1. wurtzite CdS [P63mc, #186], -2.4% [0001] uniaxial strain: PBE+D3 ΔE vs. the undeformed cell 2.949 meV per atom, uniaxial stress (tension positive) -1.407 GPa
2. ordered GaP0.25As0.75 [Amm2, #38], +1.2% [100] uniaxial strain: SevenNet-l3i5 (machine-learned potential) volume per atom 23.0 Å^3/atom
3. MnCrCl6 [R3, #146]: PBE net magnetic moment μ 0.12 μB/atom
4. ReMoO6 [P4212], -1% biaxial strain in the (100) plane: PBEsol volume per atom 13.3 Å^3/atom
5. Al2NP [P3m1], +0.5% biaxial strain in the (0001) plane: PBEsol εzz (z normal to the (0001) plane) -0.254 %
6. Ti2WHfO8 [Cmmm, #65], -3% strain along [100], no Poisson relaxation: r2SCAN computed electronic band gap 0.00 eV
7. ZnHg4SeTe4 [I-4, #82]: Stillinger-Weber (force field) bulk modulus B0 46 GPa
8. HfTiSi2O8 [Immm]: PBEsol+U electron effective mass 0.76 m₀
9. Hf2SiN4 [I-42d, #122], biaxially strained by -1.2% in the (001) plane: PBE lattice parameter a 7.172 Å, length of lattice vector c 6.670 Å, ρ_calc 8.539 g cm⁻³, mean NN distance 1.840 Å, smallest first-neighbour distance of silicon 1.749 Å, longest Si–X distance (X = first-shell neighbor) 1.749 Å
10. Mo3SSe3Te2, sheet, +0.5% biaxial strain in its plane: PBEsol mean NN distance 2.516 Å, thickness excluding van der Waals radii 3.673 Å, smallest first-neighbour distance of tellurium 2.690 Å, longest Te–X distance (X = first-shell neighbor) 2.710 Å
11. AgScO2 [R-3m]: PET-OMat-S (machine-learned potential) (remark: without LO-TO splitting) highest Γ-point phonon frequency 508 cm-1
12. Al3ScB2N6 [P3m1, #156]: PBE hole effective mass (harmonic mean over directions) 0.771 m₀